crystal & space group & system & method & remark & result \\
\hline
amorphous SiO2 with an OH coverage of 4.1 nm⁻² & - & etch step (*O)3SiF + HF(g) + H2O(g) → (*O)2SiF2 + *OH + H2O(g) (HF breaking the Si-O back bond, with H2O as the proton's relay), four-coordinate silicon site, initial bond distances 1.58 Å to fluorine and 1.60, 1.61 and 1.63 Å to oxygen, 1.45 nm² cell & r2SCAN+rVV10 & one patch of a glass that a learned potential made; one site of one small amorphous model; the reference surface relaxed to a lower form; the surface is metastable, as it has a lower form & lower bound on ν‡, the imaginary frequency at the saddle point 217 1/cm \\
a shorted capacitor of wurtzite Al0.75Sc0.25N (0001) between Zr-ended ZrB2(0001) electrodes & - & 8 cation planes thick, ordered alloy with zigzag chains of the rarer cation, AlB2-type ZrB2 strained to fit the film, abrupt single-domain model & PBEsol on r2SCAN+rVV10 geometries & the same calculation in HSE06 missed its lab check; carriers spilled into the film in r2SCAN+rVV10, so barriers and fields reflect a pinned band edge, not the interface & n-type SBH (polarization away from the interface) -0.09 eV; n-type SBH (polarization into the interface) 1.68 eV; p-type Schottky barrier with polarisation pointing away from the interface 3.82 eV; Φp (P pointing toward the interface) 2.06 eV \\
the reaction BHF* → BH* + F* on Ir(111) & - & - & r2SCAN+rVV10//rev-vdW-DF2 & the same calculation in rev-vdW-DF2 missed its lab check; only an estimate, as no saddle converged & activation energy from the adsorbed reactant 0.78 eV \\
surface reaction CH3CH2CH2CH3_ads → CH3CH2CH2CH2_ads + H_ads on NiSi(010) terminated by both Ni and Si atoms (axis convention b < a < c) & - & - & harmonic transition-state theory on rev-vdW-DF2 & this method missed its lab check on barriers & log₁₀ of the forward rate constant kf (s⁻¹) at 200 °C 0.1; log₁₀ of the forward rate constant kf (s⁻¹) at 300 °C 2.1; log₁₀ of the forward rate constant kf (s⁻¹) at 400 °C 3.5; 300 °C reverse rate constant per site at unit coverages, log10(k/s⁻¹) -2.2; log10 γ at 300 °C, γ = reaction probability per gas-surface collision -10.1 \\
AlCl3 on a suspended single layer of WSe2 & - & 0.66 intact molecules per nm² & r2SCAN+rVV10 & - & surface deformation energy 0.02 eV; adsorbate deformation energy 0.28 eV; adsorbate-surface interaction energy relative to the deformed fragments -1.06 eV; nonlocal vdW term of the adsorption energy -0.36 eV; change in vibrational zero-point energy (ZPE) due to adsorption 0.02 eV; highest-frequency harmonic mode of the adsorbate 570 1/cm \\
P on In's site near the interface of Al2O3 on In-terminated InP(001) & - & 0.9 Å into the InP from interface 1, the upper cation-terminated (001) face of InP against Al2O3, at a site bonded to 3 O + 2 P & DFT-HSE06 & one site in one model & net spin magnetic moment in charge state 0 0.00 μB; minimum bond length at the P atom (P–O bond), charge state 0 1.571 angstrom; partial charge of the phosphorus atom from intrinsic atomic orbitals, charge state 0 0.77 e \\
a-InGaZnO4 cooled at a rate of 3 × 10¹² K/s & - & O atom (of a hydroxyl; neighbours Zn at 2.00 Å (which has 5 O), Zn at 2.05 Å (4 O), In at 2.21 Å (5 O); H at 1.001 Å; 1.0 Å from the defect) at interstitial H (charge +1; as a hydroxyl; nearest metals Zn at 2.4 Å, Zn at 2.4 Å, In at 2.5 Å, Ga at 2.6 Å and Ga at 2.9 Å) & HSE06 ΔSCF on r2SCAN geometries & a learned potential made the glass; includes a lasting rearrangement of the glass; without the cell's charged background, about 0.2 eV higher per unit of positive charge & O 1s core-level binding energy shift relative to the O average in the defect-free film 1.31 eV \\
single gas-phase pair of neutral V and Ag atoms & - & lowest state found, head-on (180° c.m. scattering), c.m. energies & scalar-relativistic Hartree-Fock & not checked against measurements & distance of closest approach r0 at E = 1000 eV 0.602 angstrom; distance of closest approach r0 at E = 3000 eV 0.4174 angstrom \\
Ge dangling bond with three Ge back-bonds in the near-interface region of Ge(001) covered by GeO2 & - & 0.9 Å into the Ge from interface 1, total charge 0, reaction: Ge-H + HF → Ge-F + H2 & DFT-r2SCAN & one path at one site in one model; not checked against measurements & energy barrier from the initial state to the transition state 1.70 eV; ETS − EFS 1.42 eV; total-energy change from initial to final state 0.28 eV \\
β-moly disilicide & - & Na_i, Δμi = 0 for all elements, relative to the elemental phases & rev-vdW-DF2 with HSE06 band edges & an unsure finite-size correction; a lower state may be missing; the guest may have taken a host atom's site; not checked against measurements & defect formation energy with EF halfway between the VBM and CBM 8.36 eV; stable charge state q at midgap EF -1 e \\
clean (0001) surface of cobalt with adsorbed chlorotrimethylsilane & - & coverage 1.19 per nm², reacted: split into SiC2H6 (on Co), CH3 (on Co) and Cl (on Co), 1 Si-C and 1 Si-Cl bonds opened & vdW-DF2 & the same calculation in r2SCAN+rVV10 missed its lab check; other products may be lower & energy of reactive adsorption from the gas phase, negative for exothermic adsorption -0.07 eV \\
amorphous indium gallium zinc oxide with an atomic ratio of In:Ga:Zn = 2:2:1 & - & O atom (bonded to 1 In, 1 Ga and 1 Zn at 1.89 to 2.07 Å), sample 4, generated by quenching, no defect introduced & HSE06 on r2SCAN geometries & such values missed their lab check; a learned potential made the glass & nuclear quadrupole coupling constant C_Q of ¹⁷O 3.52 MHz \\
amorphous indium gallium zinc oxide with an atomic ratio of In:Ga:Zn = 1:2:1 & - & O atom (bonded to 1 Ga and 2 Zn; 3.89 Å from the defect) at interstitial H (charge -1; as a hydroxyl; nearest metals Ga at 2.3 Å, Zn at 2.3 Å, In at 2.6 Å, Ga at 2.8 Å and Ga at 3.0 Å) & LAK on r2SCAN geometries & such values missed their lab check; a learned potential made the glass; it may ionize in a larger cell; metals trap two of the electrons, and in HSE06 such forms are almost never as stable as charge +1 & nuclear quadrupole coupling constant C_Q of ¹⁷O 4.91 MHz \\
hexagonal lanthanum(III) oxide & - & C_O, at the 1a Wyckoff position with 6 La + 6 O neighbours, average distance 2.94 Å & DD-RSH-CAM & r2SCAN misplaces the host's 4f levels; the host's gap may be too wide & (-/2-) defect level above the top of the valence band 4.39 eV; (-/2-) defect level below the bottom of the conduction band 1.89 eV \\
wurtzite zinc(II) oxide & P6_3mc, #186 & N_O, charge +2, spin 1/2, about Cs symmetry, nucleus: N with 1 O at 1.36 Å and 3 Zn at 1.93 to 2.13 Å, part of the defect and with the most spin & PBEsol on HSE06 geometries & this charge is never the stable one & isotropic part of the nitrogen-14 hyperfine tensor 13.3 MHz; b(¹⁴N) in A∥ = a + 2b 23.2 MHz; quadrupolar coupling constant CQ for nitrogen-14 -4.71 MHz; atomic spin population (Voronoi partitioning) 0.447 electrons \\
HfI4 adsorbed at the bare (010) face of α-MoO3 & - & 0.77 intact molecules per nm² & r2SCAN+rVV10 & the gap nearly closes, so it's sensitive to the cell and method; at best metastable, as a reacted form is lower in r2SCAN+rVV10 & shortest Hf(adsorbate)-O(surface) bond length 2.23 angstrom; largest Hf-I bond length change, adsorbed minus free molecule 0.082 angstrom \\
gas-phase dissociation GeMe3Et → GeMe2Et + CH3 & - & - & PBE0-D3(BJ)//ωB97X-D3(BJ) & not checked against measurements & bond cleavage energy at 0 K 3.34 eV \\
the reaction SiH2N(C(CH3)(NCH3))(CH3)* → Me-amd* + SiH2* on Ni-terminated δ-Ni2Si(100) (axes b < a < c) & - & Me-amd: N,N'-dimethylacetamidinate & harmonic transition-state theory on RPBE//rev-vdW-DF2 & no saddle was found on the path & log₁₀ of the forward rate constant kf (s⁻¹) at 200 °C 11.7; log₁₀ of the forward rate constant kf (s⁻¹) at 300 °C 12.2; log₁₀ of the forward rate constant kf (s⁻¹) at 400 °C 12.6; 300 °C reverse rate constant per site at unit coverages, log10(k/s⁻¹) 11.7 \\
C & Fd-3m & W on C's site, charge +1, 1 unpaired electron, no free-carrier scattering, 1e20 defects/cm³ & HSE06 (partly with r2SCAN force constants) + T-matrix and Boltzmann transport & the same calculation in r2SCAN missed its lab check on dopants that give free carriers; leaves out scattering by the defect's spin or reorientation; rough, as its electronic state depends on the k-points; the force constants are rough & average inverse relaxation time for phonon-defect scattering at 4 THz (mass term only) 24 ns⁻¹; average inverse relaxation time for phonon-defect scattering at 6 THz (mass term only) 1300 ns⁻¹; average inverse relaxation time for phonon-defect scattering at 8 THz (mass term only) 270 ns⁻¹; average inverse relaxation time for phonon-defect scattering at 12 THz (mass term only) 78 ns⁻¹; average inverse relaxation time for phonon-defect scattering at 16 THz (mass term only) 55 ns⁻¹; average inverse relaxation time for phonon-defect scattering at 24 THz (mass term only) 75 ns⁻¹ \\
amorphous Al2O3 with 7.2 OH/nm² & - & MoCl5 adsorbed on a full inhibitor layer of methanesulfonic acid (bound by MeSO3H + OH* → CH3SO3* + H2O; 3.6 per nm²), less one molecule per cell,, 1.11 nm² periodic slab model & r2SCAN+rVV10 & not checked against measurements; includes a rearrangement of the surface; one patch of a glass that a learned potential made; the adsorbed precursor has a lower state, perhaps behind a barrier; the slab has a lower form & energy of molecular adsorption, with negative values meaning bound -1.13 eV \\
isolated Pt atom on suspended defect-free single-layer h-BN, strained 4% biaxially in tension & - & - & r2SCAN+rVV10 & this method missed its lab check & depth of the deepest binding site below the free-atom energy (positive if bound) 2.01 eV; transition-state energy for penetration relative to the free atom 2.72 eV; lowest-energy-site energy with respect to bulk platinum 4.10 eV; ΔETS for passing through the sheet (ref. bulk Pt) 8.83 eV \\
N2 interstitial in amorphous In2O3 & - & relative to N2 gas with EF at the conduction band minimum, for a void-adjacent site whose q = 0 configuration is molecular N2 with neither N metal-bound & HSE06 (relaxed in HSE06) & a learned potential made the glass; not checked against measurements; without dispersion; one site in one model & formation energy at charge 0 1.68 eV \\
3C-SiC & F-43m & interstitial Au, charge +1, no free-carrier scattering & HSE06 (partly with r2SCAN force constants) + T-matrix and Boltzmann transport & the same calculation in r2SCAN missed its lab check on dopants that give free carriers; the defect's scattering is probably a little low; from a small supercell, whose images affect the defect strongly & defect concentration for a 10% reduction in lattice thermal conductivity at 300 K 1.5e+18 per cm³; defect concentration for a 50% reduction in lattice thermal conductivity at 300 K 2.3e+19 per cm³ \\
amorphous In-Zn oxide (In:Zn = 1:1) & - & Zn atom (bonded to 4 O at 1.96 to 2.06 Å), defect-free, quenched sample 4 & LAK on r2SCAN geometries & such values missed their lab check; a learned potential made the glass & QCC C_Q for Zn-67 35.4 MHz \\